DFT results

formula	space group	system	functional	remark	highest zone-center phonon frequency [cm-1]	observed
Sr2TeSe2	I4/mmm	-	SG4	without LO-TO splitting	172	-
MnPt₂Sb	#139	-	PBEsol	without LO-TO splitting	184	-
CuTa₄Ti₅	#123	-	MACE-MPA-0 (machine-learned potential)	without LO-TO splitting	208	-
Hg₂Mg₂S₃Te	#47	-	SevenNet-l3i5 (machine-learned potential)	without LO-TO splitting	230	-
La₄Sn₃	#148	-	PET-OMAD-S (machine-learned potential)	doubtful: it relaxed to a cell whose proportions differ from the given one's by over 8%; without LO-TO splitting	123	-
cadmium bromide	-	2D sheet	BLYP	without LO-TO splitting	161	-
AuLa₂Li₅Y₄	#139	-	SevenNet-l3i5 (machine-learned potential)	without LO-TO splitting	277	-
SrAu3Ni2	P6/mmm	-	PBEsol	without LO-TO splitting	253	-
CuOSSc	#166	-	SevenNet-0 (machine-learned potential)	without LO-TO splitting	490	-
silicon	#12	-	r2SCAN	without LO-TO splitting	542	Si (Fd-3m): highest zone-centre phonon = 520 cm⁻¹ (Raman scattering)
MnWCo3	Cc	-	PET-OMat-S (machine-learned potential)	without LO-TO splitting	277	-
Fe₄MnV₅	#123	-	r2SCAN	doubtful; without LO-TO splitting	293	-
Al₂BaO₈Ti₂	#147	-	rigid-ion Morse (force field)	without LO-TO splitting	913	-
Hf₅Rh₄Ti	#123	-	PET-OMat-S (machine-learned potential)	without LO-TO splitting	228	-
Ba₅Cd₈La₂Sr	#139	-	PET-MAD-S 1.6 (machine-learned potential)	without LO-TO splitting	111	-
C4H12Br6O4Ta2	P-1	at 0.5 GPa	rVV10	without LO-TO splitting	3086	-
Pt4Co4Ga	I4/mmm	-	PBEsol	without LO-TO splitting	252	-
Au₂BiIn	#123	-	HSEsol	without LO-TO splitting	118	-
Ag₃Ca₃P₂Sb	#174	-	r2SCAN	without LO-TO splitting	240	-
Cu₇Ti₃	#12	-	EAM (force field)	without LO-TO splitting	287	-
YZnIn	P-62m	-	PET-MAD-S 1.6 (machine-learned potential)	without LO-TO splitting	192	-
Au₂Cs₂HfSe₄	#21	-	PBEsol	without LO-TO splitting	235	-
Ge₂IrLiO₆	#146	-	PBEsol	without LO-TO splitting	644	-
Ta₄W₅	#139	-	PBEsol	without LO-TO splitting	201	-